Computed values

SnPtSSe3 in P3m1, No. 156
functional: LDA
calculated energy gap: 0.00 eV

dehydroxylated pyrophyllite (Al2Si4O11), (001) in-plane biaxial strain of +2.25%
functional: rVV10
calculated energy gap: 3.75 eV

Li2SrSnSe4 in I-42m
functional: DD-PBE0
calculated energy gap: 2.94 eV

NaAsTe2 in R-3m, No. 166
functional: vdW-DF-cx
m_e*: 0.11 m_e

NbRu3RhAl3 in Amm2, No. 38
functional: MACE-MPA-0 (machine-learned potential)
formation energy per atom: -0.72 eV atom⁻¹

AgCd2InO4 in I-42m
functional: LDA
remark: without LO-TO splitting
highest phonon wavenumber at q = 0 (without LO–TO splitting): 570 cm-1

BaMgO2 in P4/nmm, No. 129
functional: rigid-ion Morse (force field)
remark: without LO-TO splitting
highest phonon wavenumber at q = 0 (without LO–TO splitting): 614 cm-1

ZrSn3O8 in Pmmm, No. 47
functional: HSE06
calculated energy gap: 3.33 eV